{"formula": "Mo3Mn3Pt2", "sg": "P-6m2", "case": "gallium-on-platinum substitution (Ga_Pt) (site 1 of 2), 16.7% Ga", "xc": "DFT (PBEsol)", "lattice parameter a [Å]": 5.434, "lattice parameter c [Å]": 4.220, "mean distance between the dopant and its 12 nearest neighbours [Å]": 2.700, "per-atom volume change ΔV/V_0 [%]": -0.212}
{"formula": "CaCu5-type LaCu5", "case": "yttrium-on-lanthanum substitution (Y_La), 1 in 6", "xc": "DFT (PBE)", "lattice parameter a [Å]": 5.177, "lattice parameter c [Å]": 4.133, "mean distance between the dopant and its 18 nearest neighbours [Å]": 3.170, "per-atom volume change ΔV/V_0 [%]": -1.090}
{"formula": "awaruite (Ni3Fe)", "xc": "DFT (PBEsol)", "lattice parameter a [Å]": 3.487, "observed": "a = 3.552 Å (ordered Cu3Au type)"}
{"formula": "ordered Hf0.25Zr0.75SiS", "sg": "I4mm", "case": "nitrogen-on-sulfur substitution (N_S) (next to 5 Zr), 1 in 8", "xc": "DFT (r2SCAN)", "lattice parameter a [Å]": 4.954, "lattice parameter c [Å]": 16.19, "mean distance between the dopant and its 5 nearest neighbours [Å]": 2.527, "per-atom volume change ΔV/V_0 [%]": -2.417}
{"formula": "InAl3N4", "sg": "P3m1", "xc": "DFT (PBE)", "lattice parameter a [Å]": 3.230, "lattice parameter c [Å]": 10.54}
{"formula": "ordered Sn1.5Ge1.5N4", "sg": "R-3m", "case": "indium-on-germanium substitution (In_Ge) (4-fold site), 1 in 6", "xc": "DFT (PBEsol)", "lattice parameter a [Å]": 6.184, "lattice parameter c [Å]": 15.14, "mean distance between the dopant and its 4 nearest neighbours [Å]": 2.099, "per-atom volume change ΔV/V_0 [%]": 3.262}
{"formula": "ZrAgGe", "sg": "I4/mmm", "xc": "DFT (PBEsol)", "lattice parameter a [Å]": 3.876, "lattice parameter c [Å]": 14.30, "volumetric mass density [g/cc]": 8.402, "average nearest-neighbour interatomic distance [Å]": 2.721, "shortest nearest-neighbor distance [Å]": 2.712}
{"formula": "Ba2Ge", "sg": "Pnma", "case": "Ga substituting for Ge, 1 in 8", "xc": "DFT (PBEsol)", "lattice parameter a [Å]": 8.349, "b-axis lattice constant [Å]": 5.326, "lattice parameter c [Å]": 10.10, "mean distance between the dopant and its 9 nearest neighbours [Å]": 3.560, "per-atom volume change ΔV/V_0 [%]": 0.166}
{"formula": "ordered In0.25Ga0.75N", "sg": "Pmn21", "xc": "DFT (PBEsol)", "lattice parameter a [Å]": 3.256, "b-axis lattice constant [Å]": 11.36, "lattice parameter c [Å]": 5.317}
{"formula": "CrMo3C2N2", "sg": "P-6m2", "xc": "DFT (PBEsol)", "lattice parameter a [Å]": 2.824, "lattice parameter c [Å]": 11.04}
{"formula": "W2Mo", "sg": "Fmmm", "xc": "DFT (PBEsol)", "lattice parameter a [Å]": 3.145, "b-axis lattice constant [Å]": 4.453, "lattice parameter c [Å]": 13.36, "volumetric mass density [g/cc]": 16.46, "average nearest-neighbour interatomic distance [Å]": 2.722, "shortest nearest-neighbor distance [Å]": 2.722}
{"formula": "ordered MoSe1.5Te0.5", "sg": "P3m1", "case": "chlorine-on-selenium substitution (Cl_Se) (site 1 of 6), 5.56% Cl", "xc": "PBE+D3(BJ)", "lattice parameter a [Å]": 3.323, "lattice parameter c [Å]": 25.88, "mean distance between the dopant and its 3 nearest neighbours [Å]": 2.485, "per-atom volume change ΔV/V_0 [%]": -0.648}
{"formula": "MnRuP2", "sg": "P21/m", "xc": "DFT (PBEsol)", "lattice parameter a [Å]": 5.430, "b-axis lattice constant [Å]": 2.947, "lattice parameter c [Å]": 6.017, "volumetric mass density [g/cc]": 7.519, "average nearest-neighbour interatomic distance [Å]": 2.277, "β (conventional cell) [degrees]": 90.73}
{"formula": "ordered InSb0.25P0.75", "sg": "P-43m", "case": "germanium-on-phosphorus substitution (Ge_P), 1 in 12", "xc": "DFT (r2SCAN)", "lattice parameter a [Å]": 6.080, "mean distance between the dopant and its 4 nearest neighbours [Å]": 2.619, "per-atom volume change ΔV/V_0 [%]": 0.601}
{"formula": "InBSb2", "sg": "P-4m2", "xc": "DFT (PBEsol)", "lattice parameter a [Å]": 4.057, "lattice parameter c [Å]": 6.173}
{"formula": "Ge2Si4C", "sg": "Cm", "case": "Ga substituting for Ge (next to 2 Ge and 2 Si), 12.5% Ga", "xc": "DFT-LDA", "lattice parameter a [Å]": 12.18, "b-axis lattice constant [Å]": 3.574, "lattice parameter c [Å]": 11.02, "mean distance between the dopant and its 4 nearest neighbours [Å]": 2.347, "per-atom volume change ΔV/V_0 [%]": -0.221}